a Si dangling bond (backed by two Si and one O) near the interface of HfO2/SiO2 on Si(001), 0.6 Å into the Si from interface 1, the upper (001) face of Si against SiO2, total charge +1, reaction: Si-H → bare Si + H in a nearby bond by r2SCAN meta-GGA (remark: one path at one site in one model; the products have a lower arrangement; the same calculation in HSE06 missed its lab check) => final-state energy relative to the neutral passivated site and a hole at the Si valence-band maximum 2.00 eV